| formula | space group | system | theory | wire grid polarizer contrast ratio at 365 nm [dB] | transmission of the wire grid at 365 nm [%] |
|---|---|---|---|---|---|
| ScHfIr2BiTe | I-4 | - | Meep, on r²SCAN | 43.6 | 61 |
| Ca5Al2Sb6 (calcium aluminum antimonide) | Pbam | gap: G0W0, wavelength: 365, period: 100, width: 30, height: 150 | Meep, on r²SCAN with the gap of G0W0 from r²SCAN | 43.1 | 57 |
| half-Heusler HfRhBi | - | - | Meep, on r²SCAN with the gap of HSE06 | 55.8 | 57 |
| Sc2SnSe4 (scandium tin selenide) | Cmcm | - | Meep, on r²SCAN+rVV10 with the gap of HSE06 | 30.6 | 62 |
| DyTa3Se6 | P6322 | - | Meep, on r²SCAN with the gap of HSE06 | 17.5 | 71 |
| ErScZr2Ru4 | P4mm | - | Meep, on r²SCAN | 49.3 | 60 |
| IrTe3 (iridium telluride) | Pnnm | gap: G0W0, wavelength: 365, period: 100, width: 30, height: 150 | Meep, on r²SCAN+rVV10 with the gap of G0W0 from r²SCAN | 41.4 | 63 |
| Ta2ReMn | Fm-3m | - | Meep, on r²SCAN+rVV10 | 41.9 | 64 |